non-crystalline SiO2 carrying 4.1 Si-CH3 terminations per nm² of surface, C atom (in a molecule with no bond to the surface; bonded to 3 H and C; 3.5 Å above the adsorbate-free surface's top heavy atom; one of 2 alike) of intact adsorbed (3-aminopropyl)triethoxysilane, adsorbate coverage of 0.69 per nm²
functional: r2SCAN ΔSCF on r2SCAN+rVV10 geometries
remark: not checked against measurements; one small patch, and a learned potential made the glass
core-level C 1s binding-energy shift (relative to C bonded to 3 H and C in gaseous APTES): -0.08 eV
initial-state part of the C 1s shift (relative to C bonded to 3 H and C in gaseous APTES): 0.40 eV
final-state (screening) part of the C 1s shift (relative to C bonded to 3 H and C in gaseous APTES): -0.48 eV